Simulation summary

MgCdZn₄S₆ [Cm] by r²SCAN => energy of formation -1.1 eV per atom
Nb3MnFe2 [P4/mmm] by SevenNet-l3i5 (machine-learned potential) => energy of formation -0.1 eV per atom
Ru₃As [Pm-3n] by MS-PBEl => energy of formation 0.6 eV per atom
Cd₃MgS₂Te₂ [R3m] by MS0 (remark: doubtful: it includes the strain energy of another functional's geometry) => energy of formation -0.7 eV per atom
Fe₃NiS₆ [R-3] by PET-OMat-S (machine-learned potential) => energy of formation -0.3 eV per atom
Ti4Ru [R-3m] by r²SCAN => energy of formation -0.4 eV per atom
La₄PbAsTe₂ [P2/m] by MACE-MPA-0 (machine-learned potential) => energy of formation -1.4 eV per atom
Mn₂IrRh₂PtAl₂ [I-4] by PBEsol => energy of formation -0.6 eV per atom
Fe₃RhNi₈ [C2/m] by PBEsol => energy of formation -0.1 eV per atom
Zr4PtIn2Ga [I4/mmm] by PET-MAD-S 1.6 (machine-learned potential) => energy of formation -0.6 eV per atom
Al₃B₅N₅As₃ [P3m1] by rev-vdW-DF2 => energy of formation -0.1 eV per atom
CuHf [Pm-3m] by LDA => energy of formation -0.1 eV per atom
Fe₂PtPd [Pmmm] by LDA (remark: doubtful: it includes the strain energy of another functional's geometry) => energy of formation -0.1 eV per atom
In₃GaBP₅ [R3m] by r²SCAN => energy of formation -0.2 eV per atom
Ta2Pt2AlIn [P-4m2] by RPA@r²SCAN => energy of formation -0.6 eV per atom
Co₆Pd₂Sn₃Sb [Pmm2] by LDA (remark: doubtful: it includes the strain energy of another functional's geometry) => energy of formation 0.0 eV per atom
VS3 [Cmcm] by r²SCAN (remark: not the ground state; doubtful: it includes the strain energy of another functional's geometry) => energy of formation -0.7 eV per atom
Mg2YbWO6 [R3] by r²SCAN => energy of formation -3.0 eV per atom
Hf2Pt2S3Se5 [P3m1] by PET-MAD-S 1.6+D3(BJ) (machine-learned potential) => energy of formation -1.1 eV per atom
Ta4Cr3 [I4/mmm] by r²SCAN => energy of formation 0.1 eV per atom
CdPbAsSb [I2₁2₁2₁] by PET-OMat-S (machine-learned potential) => energy of formation 0.1 eV per atom
ScAgZn₂ [Fm-3m] by SevenNet-l3i5 (machine-learned potential) => energy of formation -0.3 eV per atom
V3Cr3Ge2 [R32] by r²SCAN (remark: doubtful: it includes the strain energy of another functional's geometry) => energy of formation -0.2 eV per atom
La4InGa3O12 [P-1] by PBEsol => energy of formation -2.7 eV per atom